First-principles data

[r2SCAN + dilute-defect thermodynamics] Al₆Re in Cmcm, aluminum vacancy (VAl), site of multiplicity 8 and symmetry ..m (remark: this method missed its lab check on diffusion in compounds): effective (Arrhenius) formation energy at 300 °C (stoichiometric crystal) = 2.28 eV, effective (Arrhenius) formation energy at 300 °C (0.2 at.% excess Al) = 2.46 eV, effective (Arrhenius) formation energy at 300 °C (0.2 at.% excess Re) = 2.00 eV